NbCl<sub>5</sub> + CH<sub>3</sub>OH → Nb(CH<sub>3</sub>O)Cl<sub>4</sub> + HCl (gas-phase protonolysis) was studied in transition-state theory with Eckart tunneling on r2SCAN-D4//ωB97X-D3(BJ) (remark: the same calculation in ωB97M-V missed its lab check on rates), where its log10 of the high-pressure-limit rate constant (cm³ molecule⁻¹ s⁻¹) at 100 °C equals -12.3, its log10 of the high-pressure-limit rate constant (cm³ molecule⁻¹ s⁻¹) at 200 °C equals -12.6, its log10 of the high-pressure-limit rate constant (cm³ molecule⁻¹ s⁻¹) at 300 °C equals -12.7 and its log10 of the high-pressure-limit rate constant (cm³ molecule⁻¹ s⁻¹) at 400 °C equals -12.8. Within transition-state theory with Eckart tunneling on r2SCAN-D4//ωB97X-D3(BJ), the gas-phase protolysis Pt(CH2CHCH2)2 + HCOOH → Pt(CH2CHCH2)(HCOO) + CH3CHCH2 (remark: the same calculation in ωB97M-V missed its lab check on rates; part of the path wasn't followed, so the barrier may be higher) is found to have a log10 of the high-pressure-limit rate constant (cm³ molecule⁻¹ s⁻¹) at 100 °C of -18.4, a log10 of the high-pressure-limit rate constant (cm³ molecule⁻¹ s⁻¹) at 200 °C of -17.6, a log10 of the high-pressure-limit rate constant (cm³ molecule⁻¹ s⁻¹) at 300 °C of -17.1 and a log10 of the high-pressure-limit rate constant (cm³ molecule⁻¹ s⁻¹) at 400 °C of -16.7. Within transition-state theory with Eckart tunneling on PBE0-D3(BJ)//ωB97X-D3(BJ), the reaction AlF<sub>3</sub>(g) + SiH<sub>2</sub>Cl<sub>2</sub>(g) → Al(SiHCl<sub>2</sub>)F<sub>2</sub>(g) + HF(g) (remark: not checked against measurements) is found to have a log10 of the high-pressure-limit rate constant (cm³ molecule⁻¹ s⁻¹) at 100 °C of -34.8, a log10 of the high-pressure-limit rate constant (cm³ molecule⁻¹ s⁻¹) at 200 °C of -30.3, a log10 of the high-pressure-limit rate constant (cm³ molecule⁻¹ s⁻¹) at 300 °C of -27.4 and a log10 of the high-pressure-limit rate constant (cm³ molecule⁻¹ s⁻¹) at 400 °C of -25.3. the abstraction reaction TaBr<sub>5</sub> + H → TaBr<sub>4</sub> + HBr in the gas phase was studied in transition-state theory with Eckart tunneling on r2SCAN-D4//ωB97X-D3(BJ) (remark: not checked against measurements; strong spin-orbit coupling is left out), where its log10 of the high-pressure-limit rate constant (cm³ molecule⁻¹ s⁻¹) at 100 °C equals -8.9, its log10 of the high-pressure-limit rate constant (cm³ molecule⁻¹ s⁻¹) at 200 °C equals -9.1, its log10 of the high-pressure-limit rate constant (cm³ molecule⁻¹ s⁻¹) at 300 °C equals -9.1 and its log10 of the high-pressure-limit rate constant (cm³ molecule⁻¹ s⁻¹) at 400 °C equals -9.2. Si(CH<sub>3</sub>)<sub>4</sub> + BH<sub>3</sub> → SiH(CH<sub>3</sub>)<sub>3</sub> + BH<sub>2</sub>CH<sub>3</sub> (gas-phase ligand exchange) was studied in transition-state theory with Eckart tunneling on ωB97M-V//ωB97X-D3(BJ) (remark: not checked against measurements), where its log10 of the high-pressure-limit rate constant (cm³ molecule⁻¹ s⁻¹) at 100 °C equals -20.9, its log10 of the high-pressure-limit rate constant (cm³ molecule⁻¹ s⁻¹) at 200 °C equals -19.3, its log10 of the high-pressure-limit rate constant (cm³ molecule⁻¹ s⁻¹) at 300 °C equals -18.3 and its log10 of the high-pressure-limit rate constant (cm³ molecule⁻¹ s⁻¹) at 400 °C equals -17.5. the gas-phase reaction HfCl4 + Si(OCH3)(OSiH3)3 → Hf(OSi(OSiH3)3)Cl3 + CH3Cl (second reactant: a molecular model of a methoxy group; surface modeled: silica) was studied in transition-state theory with Eckart tunneling on PBE0-D3(BJ)//ωB97X-D3(BJ) (remark: not checked against measurements; another of the model's groups binds in the highest saddle, which may lie too low), where its log10 of the high-pressure-limit rate constant (cm³ molecule⁻¹ s⁻¹) at 100 °C equals -37.9, its log10 of the high-pressure-limit rate constant (cm³ molecule⁻¹ s⁻¹) at 200 °C equals -33.4, its log10 of the high-pressure-limit rate constant (cm³ molecule⁻¹ s⁻¹) at 300 °C equals -30.4 and its log10 of the high-pressure-limit rate constant (cm³ molecule⁻¹ s⁻¹) at 400 °C equals -28.2. the gas-phase ligand exchange RhCp(CO)2 + AlH3 → RhH(CO)2 + AlH2Cp was studied in transition-state theory with Eckart tunneling on r2SCAN-D4//ωB97X-D3(BJ) (remark: not checked against measurements; in ωB97M-V at 300 °C it's limited by the products' separation, so only an upper bound; part of the path wasn't followed, so the barrier may be higher; overstated, as the saddle lies below the reactants), where its log10 of the high-pressure-limit rate constant (cm³ molecule⁻¹ s⁻¹) at 100 °C equals -20.7, its log10 of the high-pressure-limit rate constant (cm³ molecule⁻¹ s⁻¹) at 200 °C equals -17.8, its log10 of the high-pressure-limit rate constant (cm³ molecule⁻¹ s⁻¹) at 300 °C equals -15.9 and its log10 of the high-pressure-limit rate constant (cm³ molecule⁻¹ s⁻¹) at 400 °C equals -14.6. Within transition-state theory with Eckart tunneling on PW6B95-D3(BJ)//ωB97X-D3(BJ) (ωB97X-V for some structures), the gas-phase oxidative addition MoCp(CO)(NO) + SiH2Cl2 → Mo(SiH2Cl)CpCl(CO)(NO) (remark: the same calculation in ωB97M-V missed its lab check on rates; overstated, as the saddle lies below the reactants; may be far slower at low pressure) is found to have a log10 of the high-pressure-limit rate constant (cm³ molecule⁻¹ s⁻¹) at 100 °C of -9.6, a log10 of the high-pressure-limit rate constant (cm³ molecule⁻¹ s⁻¹) at 200 °C of -9.6, a log10 of the high-pressure-limit rate constant (cm³ molecule⁻¹ s⁻¹) at 300 °C of -10.2 and a log10 of the high-pressure-limit rate constant (cm³ molecule⁻¹ s⁻¹) at 400 °C of -11.0. Within transition-state theory with Eckart tunneling on ωB97M-V//ωB97X-D3(BJ), the gas-phase protolysis Rh(acac)(cod) + N2H4 → Rh(NH2NH)(cod) + Hacac (Hacac: acetylacetone (enol), acac: acetylacetonate, cod: 1,5-cyclooctadiene) (remark: this method missed its lab check on rates) is found to have a log10 of the high-pressure-limit rate constant (cm³ molecule⁻¹ s⁻¹) at 100 °C of -24.7, a log10 of the high-pressure-limit rate constant (cm³ molecule⁻¹ s⁻¹) at 200 °C of -22.6, a log10 of the high-pressure-limit rate constant (cm³ molecule⁻¹ s⁻¹) at 300 °C of -21.2 and a log10 of the high-pressure-limit rate constant (cm³ molecule⁻¹ s⁻¹) at 400 °C of -20.2. the gas-phase silylation SiH2Cl2 + SiH2Cl2 → SiHCl2SiHCl2 + H2 was studied in transition-state theory with Eckart tunneling on PBE0-D3(BJ)//ωB97X-D3(BJ) (remark: not checked against measurements), where its log10 of the high-pressure-limit rate constant (cm³ molecule⁻¹ s⁻¹) at 100 °C equals -48.3, its log10 of the high-pressure-limit rate constant (cm³ molecule⁻¹ s⁻¹) at 200 °C equals -41.3, its log10 of the high-pressure-limit rate constant (cm³ molecule⁻¹ s⁻¹) at 300 °C equals -36.6 and its log10 of the high-pressure-limit rate constant (cm³ molecule⁻¹ s⁻¹) at 400 °C equals -33.2. Within transition-state theory with Eckart tunneling on PW6B95-D3(BJ)//ωB97X-D3(BJ), the gas-phase ligand exchange WF6 + Si2H6 → WHF5 + SiH3SiH2F (remark: not checked against measurements) is found to have a log10 of the high-pressure-limit rate constant (cm³ molecule⁻¹ s⁻¹) at 100 °C of -28.6, a log10 of the high-pressure-limit rate constant (cm³ molecule⁻¹ s⁻¹) at 200 °C of -25.5, a log10 of the high-pressure-limit rate constant (cm³ molecule⁻¹ s⁻¹) at 300 °C of -23.4 and a log10 of the high-pressure-limit rate constant (cm³ molecule⁻¹ s⁻¹) at 400 °C of -22.0. Pt(CH<sub>2</sub>CHCH<sub>2</sub>)<sub>2</sub> + N<sub>2</sub>H<sub>4</sub> → Pt(CH<sub>2</sub>CHCH<sub>2</sub>)(NH<sub>2</sub>NH) + CH<sub>3</sub>CHCH<sub>2</sub> (gas-phase protonolysis) was studied in transition-state theory with Eckart tunneling on r2SCAN-D4//ωB97X-D3(BJ) (remark: the same calculation in ωB97M-V missed its lab check on rates), where its log10 of the high-pressure-limit rate constant (cm³ molecule⁻¹ s⁻¹) at 100 °C equals -19.0, its log10 of the high-pressure-limit rate constant (cm³ molecule⁻¹ s⁻¹) at 200 °C equals -18.0, its log10 of the high-pressure-limit rate constant (cm³ molecule⁻¹ s⁻¹) at 300 °C equals -17.3 and its log10 of the high-pressure-limit rate constant (cm³ molecule⁻¹ s⁻¹) at 400 °C equals -16.8. Within transition-state theory with Eckart tunneling on PW6B95-D3(BJ)//ωB97X-D3(BJ), the gas-phase protolysis Ir(acac)(CO)2 + HCOOH → Ir(HCOO)(CO)2 + Hacac (Hacac: acetylacetone (enol), acac: acetylacetonate) (remark: the same calculation in ωB97M-V missed its lab check on rates; a lower saddle may exist) is found to have a log10 of the high-pressure-limit rate constant (cm³ molecule⁻¹ s⁻¹) at 100 °C of -20.0, a log10 of the high-pressure-limit rate constant (cm³ molecule⁻¹ s⁻¹) at 200 °C of -18.8, a log10 of the high-pressure-limit rate constant (cm³ molecule⁻¹ s⁻¹) at 300 °C of -18.0 and a log10 of the high-pressure-limit rate constant (cm³ molecule⁻¹ s⁻¹) at 400 °C of -17.5. the bimolecular gas-phase addition step NH<sub>3</sub> + MoO<sub>2</sub>Br<sub>2</sub> → Mo(NH<sub>2</sub>O)(OH)Br<sub>2</sub> was studied in transition-state theory with Eckart tunneling on ωB97M-V//ωB97X-D3(BJ) (remark: not checked against measurements; part of the path wasn't followed, so the barrier may be higher; needs a change of spin, so may be far slower; may be far slower at low pressure), where its log10 of the high-pressure-limit rate constant (cm³ molecule⁻¹ s⁻¹) for the triplet pathway at 100 °C equals -50.9, its log10 of the high-pressure-limit rate constant (cm³ molecule⁻¹ s⁻¹) for the triplet pathway at 200 °C equals -43.0, its log10 of the high-pressure-limit rate constant (cm³ molecule⁻¹ s⁻¹) for the triplet pathway at 300 °C equals -37.8 and its log10 of the high-pressure-limit rate constant (cm³ molecule⁻¹ s⁻¹) for the triplet pathway at 400 °C equals -34.2. the gas-phase reaction Al(CH3CH(CH3)O)(CH3)2 + cyclo[CH2SiH2CH2SiH2] → Al(CH2SiH2CH2SiH2OCH(CH3)2)(CH3)2 (second reactant: a molecular model of a carbosilane ring of two Si; surface modeled: a low-k organosilicate) was studied in transition-state theory with Eckart tunneling on PW6B95-D3(BJ)//ωB97X-D3(BJ) (remark: not checked against measurements; another of the model's groups binds in the highest saddle, which may lie too low; overstated, as the saddle lies below the reactants), where its log10 of the high-pressure-limit rate constant (cm³ molecule⁻¹ s⁻¹) at 100 °C equals -15.7, its log10 of the high-pressure-limit rate constant (cm³ molecule⁻¹ s⁻¹) at 200 °C equals -15.8, its log10 of the high-pressure-limit rate constant (cm³ molecule⁻¹ s⁻¹) at 300 °C equals -15.9 and its log10 of the high-pressure-limit rate constant (cm³ molecule⁻¹ s⁻¹) at 400 °C equals -15.9. Within transition-state theory with Eckart tunneling on PBE0-D3(BJ)//ωB97X-D3(BJ), the gas-phase protolysis CoCp(CO)2 + HCl → CoCl(CO)2 + CpH (remark: the same calculation in ωB97M-V missed its lab check on rates; needs a change of spin, so may be far slower) is found to have a log10 of the high-pressure-limit rate constant (cm³ molecule⁻¹ s⁻¹) for the triplet pathway at 100 °C of -19.5, a log10 of the high-pressure-limit rate constant (cm³ molecule⁻¹ s⁻¹) for the triplet pathway at 200 °C of -18.0, a log10 of the high-pressure-limit rate constant (cm³ molecule⁻¹ s⁻¹) for the triplet pathway at 300 °C of -17.0 and a log10 of the high-pressure-limit rate constant (cm³ molecule⁻¹ s⁻¹) for the triplet pathway at 400 °C of -16.2.